Calculated properties

According to rev-vdW-DF2, the reaction CH3I* → CH3* + I* on Al-terminated Ni2Al3(10-11) has a C-I bond length in the transition state (breaking bond) of 2.72 Å, a ν_imag of the transition state (magnitude, slab frozen) of 228 cm-1, a transition-state net Bader charge of the adsorbate of -0.68 e and a ZPE correction to Ea,fwd of -0.08 eV.